monoclinic HfO2, pair made of a S atom occupying an O lattice site and a Hf vacancy (S_O–V_Hf), charge -1, spin 1/2, on the O site with 3 Hf at a mean 2.08 Å, about C1 symmetry, nucleus: O with 1 S at 1.61 Å and 2 Hf at 2.12 to 2.32 Å, 1.61 Å from the atom with the most spin by HSE06 hybrid DFT (remark: this charge is never the stable one) -> oxygen-17 hyperfine interaction tensor eigenvalue closest to zero 5.63 MHz, intermediate-magnitude principal value of the ¹⁷O hyperfine tensor 6.79 MHz, ¹⁷O A-tensor eigenvalue of largest magnitude -43.6 MHz, core-polarisation term of the isotropic ¹⁷O HFCC 13.1 MHz
baddeleyite (ZrO2), Tc atom occupying a Zr lattice site (Tc_Zr), charge -1, spin 1, about C1 symmetry, nucleus: O with 3 Zr at 2.13 to 2.25 Å and 1 Tc at 2.22 Å, 2.22 Å from the atom with the most spin by HSE06 hybrid DFT -> oxygen-17 hyperfine interaction tensor eigenvalue closest to zero -3.37 MHz, intermediate-magnitude principal value of the ¹⁷O hyperfine tensor -4.34 MHz, ¹⁷O A-tensor eigenvalue of largest magnitude -9.61 MHz, core-polarisation term of the isotropic ¹⁷O HFCC 0.88 MHz
alpha-Al2O3, pair made of a Ga atom occupying an Al lattice site and an Y atom occupying an Al lattice site (Ga_Al–Y_Al), charge +1, spin 1/2, about C1 symmetry, nucleus: O with 4 Al at 1.87 to 2.02 Å, 2.43 Å from the atom with the most spin by HSE06 hybrid DFT -> oxygen-17 hyperfine interaction tensor eigenvalue closest to zero 4.23 MHz, intermediate-magnitude principal value of the ¹⁷O hyperfine tensor 4.35 MHz, ¹⁷O A-tensor eigenvalue of largest magnitude -66.4 MHz, core-polarisation term of the isotropic ¹⁷O HFCC 19.6 MHz